Calculated properties

## Te2Y in #129
PBEsol + spin-orbit coupling results
phonon energy below which half of the resistivity at 77 K lies: 9.3 meV

## LiBeBO3 in P-1, electrons
r2SCAN + spin-orbit coupling results
highest power factor over relaxation time (300 K): 3.5 ×10¹⁰ W/(m K² s)
highest power factor over relaxation time (600 K): 11 ×10¹⁰ W/(m K² s)
highest power factor over relaxation time (900 K): 21 ×10¹⁰ W/(m K² s)

## BaF4 in #11
DFT-r2SCAN results
mean on site force constant (Ba): 79 N/m
mean on site force constant (F): 85 N/m

## BaMg4Ge3 in P4/mmm
r2SCAN + spin-orbit coupling results
remark: The undoped crystal's own electrons and holes change the coefficient by 10 μV/K or more up to 10²⁰ per cm³ at 300 K, up to 10²¹ at 600 K and up to 10²¹ at 900 K, and the second set's often at heavier doping and lower temperature too. Those values hang on the overlap, and on giving electrons and holes the same relaxation time. r2SCAN can close a real gap. HSE06 gives these bands no gap
undoped conductivity over relaxation time (300 K): 23 ×10¹⁸ per Ω m s
undoped conductivity over relaxation time (600 K): 28 ×10¹⁸ per Ω m s
undoped conductivity over relaxation time (900 K): 35 ×10¹⁸ per Ω m s